Computed values

compound	space group	functional	result
Ti₂Mn₃Ru	P6₃/mmc, no. 194	r²SCAN with spin–orbit coupling	magnetic anisotropy constant 0.080 MJ/m³; magnetic anisotropy energy 0.014 meV per magnetic atom
Na2OsBr6	P21/c	r²SCAN+rVV10	field gradient Vzz (Os) 34.2 ×10²¹ V/m²; field gradient's asymmetry (Os) 0.16